Simulation summary

Calculations on 6H-ZnS (space group P63mc) (+2% biaxial strain in the (10-10) plane, other dimensions held) with GGA-PBEsol yield an E(ε) − E(0) of 7.473 meV per atom and an average in-plane stress (tensile positive) of 3.395 GPa.

Calculations on Cd5MgSe4Te2 (space group P3m1, #156) (+0.8% uniaxial strain along [11-20]) with GGA-PBEsol yield an E(ε) − E(0) of 0.202 meV per atom and a σ (uniaxial, tension positive) of 0.320 GPa.